First-principles data

1. bond-breaking step CH$_{2}$* → CH* + H* on carbon-precovered iridium (111), 3.9 C nm⁻², supercell area of 1.03 nm²: harmonic transition-state theory on RPBE//rev-vdW-DF2 (remark: an adsorbed state may be short-lived; the search may have missed a lower arrangement of the layer) log10 of the forward rate constant in s⁻¹ (200 °C) 12.9, log10 of the forward rate constant in s⁻¹ (300 °C) 12.9, log10 of the forward rate constant in s⁻¹ (400 °C) 12.9
2. the reaction BH2* → BH* + H* on Rh(111): harmonic transition-state theory on RPBE//rev-vdW-DF2 log10 of the forward rate constant in s⁻¹ (200 °C) 13.0, log10 of the forward rate constant in s⁻¹ (300 °C) 13.0, log10 of the forward rate constant in s⁻¹ (400 °C) 13.1, log10 of the backward rate constant in s⁻¹ (300 °C, per site at unit coverages) 11.6